Calculated properties

Within r2SCAN+rVV10//rev-vdW-DF2, CHCHCHCHCH(ads) → CHCHCHCHC(ads) + H(ads) on the W(110) surface (remark: not checked against measurements) is found to have a reaction energy (each species adsorbed separately) of -0.68 eV. Within rev-vdW-DF2, Ru(OH)(ads) → RuO(ads) + H(ads) on the Ru(0001) surface (remark: this method puts whole depositions too far uphill) is found to have a reaction energy (each species adsorbed separately) of 0.10 eV.